Computed values

We ran RPBE on an osmium adatom on iron (100) and found that its closest Fe separation at the energetically most favourable adsorption site is 2.43 Å, its height above the topmost atom of the clean surface at the most stable adsorption site is 1.42 Å, its Bader charge in the most favourable adsorption site is -0.73 e and its unsigned Hirshfeld spin moment of the adatom in its ground-state adsorption site is 1.25 Bohr magnetons.